First-principles data

Formula	Symmetry	Case	Functional	Calculated min. direct gap [eV]
Al3InSb4(11-20)	R3m	4.4 Å film	DFT-HSE06	2.065
BeLiN	P2_1/c	-	PBEsol+D3(BJ)	2.842
Ba2ZnNAs	P21/m	-	HISS	1.739
Cs3ClBr2	P-3m1	(10-10) surface, 13.0 Å film	HISS	4.518
H2Ra2Te	-	(101)-oriented film, about 8 Å thick (on the ordered crystal's own axes), with I for the outermost H	DFT-HSE06	2.902
Pb3Se2Sn2Te3(11-20)	R3m	6.6 Å film	HSEsol	0.981
CdHg4S2Se3	Imm2	(100) surface, 4.3 Å film	HISS	2.265
Cs2I6Th	-	(111)-oriented film, about 14 Å thick (on the ordered crystal's own axes), with Cl for the outermost I	HSE12	4.814
Cd2ZnSeTe2	Cm	(010) surface, 6.6 Å film	DFT-HSE06	2.416
BeS2Zn(1 0 0)	Pna2_1	9.3 Å film	HISS	4.853
L-FMg2N(0 0 1)	-	5.0 Å film	DFT-HSE06	2.771
CsPbTlBr6	P312	(11-20) surface, 15.1 Å film	PBEsol+D3(BJ)	1.502